We ran r²SCAN on P substituting for Te in FrRb3Te2 in P-4m2 (1 in 8) and found that its a is 6.115 angstrom, its unit-cell parameter c is 8.675 angstrom, its average of the 8 shortest interatomic distances from the doping site is 3.662 angstrom and its ΔV_atom/V_atom is -1.889 %.
We ran r²SCAN on InPd3Nb12 in Pmmm and found that its a is 5.193 angstrom, its lattice parameter b is 5.195 angstrom and its unit-cell parameter c is 10.46 angstrom.
When C-site P (P_C) in SnV4C2Se in P-6m2 (1 in every 8 substituted) is calculated with r²SCAN, the a is 3.192 angstrom, the unit-cell parameter c is 12.00 angstrom, the average of the 6 shortest interatomic distances from the doping site is 2.308 angstrom and the ΔV_atom/V_atom is 3.027 %.
When B substituting for C (site 2 of 2) in Nb7C3N4 in P-6m2 (11.1% B) is calculated with r²SCAN, the a is 3.002 angstrom, the unit-cell parameter c is 20.06 angstrom, the average of the 6 shortest interatomic distances from the doping site is 2.263 angstrom and the ΔV_atom/V_atom is 0.516 %.
When rubidium trichlorostannate in Amm2 is calculated with PBEsol, the a is 5.507 angstrom, the lattice parameter b is 7.614 angstrom, the unit-cell parameter c is 7.995 angstrom, the density ρ is 3.076 g cm⁻³, the mean nearest-neighbour (NN) spacing is 2.861 angstrom and the minimum distance between any two atoms is 2.735 angstrom.
We ran r²SCAN on Au substituting for Pt (next to 8 Pt and 4 Sc) in ScPt5Pd2 in C2/m (1 in 20) and found that its a is 5.589 angstrom, its lattice parameter b is 5.588 angstrom, its unit-cell parameter c is 8.425 angstrom, its average of the 12 shortest interatomic distances from the doping site is 2.810 angstrom and its ΔV_atom/V_atom is 0.489 %.
When Pt-site Al (Al_Pt) in L12 SnPt3 (1 in every 24 substituted) is calculated with r²SCAN, the a is 4.027 angstrom, the average of the 12 shortest interatomic distances from the doping site is 2.801 angstrom and the ΔV_atom/V_atom is 0.136 %.
We ran r²SCAN on AlZr4N2 in Cmcm and found that its a is 3.371 angstrom, its lattice parameter b is 11.25 angstrom and its unit-cell parameter c is 11.70 angstrom.
We ran PBEsol on Ni-site Al (Al_Ni) in Ni2PtFe in P4/mmm (1 in every 16 substituted) and found that its a is 3.644 angstrom, its unit-cell parameter c is 3.630 angstrom, its average of the 12 shortest interatomic distances from the doping site is 2.599 angstrom and its ΔV_atom/V_atom is 0.693 %.
We ran r²SCAN on Zn-site Li (Li_Zn) (site 1 of 2) in Zn3AgTi12 in P4/mmm (1 in every 6 substituted) and found that its a is 4.023 angstrom, its unit-cell parameter c is 16.14 angstrom, its average of the 12 shortest interatomic distances from the doping site is 2.850 angstrom and its ΔV_atom/V_atom is 0.435 %.
When Ir2Co4Pt in Imm2 is calculated with PBEsol, the a is 2.616 angstrom, the lattice parameter b is 3.560 angstrom, the unit-cell parameter c is 18.21 angstrom, the density ρ is 15.96 g cm⁻³, the mean nearest-neighbour (NN) spacing is 2.531 angstrom and the minimum distance between any two atoms is 2.493 angstrom.
When Bi-site Sn (Sn_Bi) in BiPd6La in P4/mmm (1 in every 4 substituted) is calculated with r²SCAN, the a is 4.166 angstrom, the unit-cell parameter c is 8.186 angstrom, the average of the 12 shortest interatomic distances from the doping site is 2.854 angstrom and the ΔV_atom/V_atom is -0.715 %.